First-principles data

compound & space group & system & theory & calculated direct gap E$_{g}$,dir [eV] \\
\hline
GaAgSeTe & P3m1 & (11$\bar{2}$0) facet, 9.6 Å film & PBE+D3(BJ) & 0.905 \\